First-principles data

cubic Ti6In2O (Fm-3m) was studied in SCAN (remark: doubtful: it includes the strain energy of another functional's geometry), where its formation energy equals -0.87 eV/atom.

tetragonal Sr2CaRuO6 (I4/m) was studied in DFT-HSE06, where its formation energy equals -2.16 eV/atom.

tetragonal La2RhGa4Ge2 (I4/mmm) was studied in DFT-PBEsol, where its formation energy equals -0.71 eV/atom.

Within DFT-r2SCAN, C10H8Br2I2Sb2Pt (P-1) (remark: doubtful: it includes the strain energy of another functional's geometry) is found to have a formation energy of 0.06 eV/atom.

PuAs (Fm-3m) was studied in MS1, where its formation energy equals -1.16 eV/atom.

tetragonal Cu5SnSi (P4/mmm) was studied in DFT-HSE06 (remark: doubtful: it includes the strain energy of another functional's geometry), where its formation energy equals 0.00 eV/atom.

HfSnPt2S8 (C2/c) was studied in PET-OMAD-S+D3(BJ) (machine-learned potential), where its formation energy equals -0.77 eV/atom.

Within MACE-MPA-0 (machine-learned potential), monoclinic Nb10V (C2/m) (remark: doubtful: it relaxed to a cell whose proportions differ from the given one's by over 8%) is found to have a formation energy of 0.01 eV/atom.

Within r²SCAN+rVV10+SOC, tetragonal Mo6SnPb (P4/mmm) is found to have a formation energy of 0.44 eV/atom.

monoclinic Mo2Pt2Se5Te3 (Pm) was studied in r²SCAN+rVV10 (remark: doubtful: it includes the strain energy of another functional's geometry), where its formation energy equals -0.27 eV/atom.

triclinic CsPH (P1) was studied in DFT-HSE06, where its formation energy equals -0.39 eV/atom.

Within DFT-PBEsol, Pt2NiAl3 (Fmmm) is found to have a formation energy of -0.60 eV/atom.

Within PET-OMat-S (machine-learned potential), hexagonal ordered Hg0.5Zn0.5Se (P63mc) is found to have a formation energy of -0.42 eV/atom.

trigonal Ir2CoRuSi2 (P3m1) was studied in DFT-r2SCAN, where its formation energy equals -0.36 eV/atom.

orthorhombic FeGaSi2 (Cmcm) was studied in r²SCAN-L (remark: doubtful: it includes the strain energy of another functional's geometry), where its formation energy equals -0.06 eV/atom.

monoclinic HfPt2S6 (C2/m) was studied in HSE06+D3(BJ) (remark: doubtful: it includes the strain energy of another functional's geometry), where its formation energy equals -0.90 eV/atom.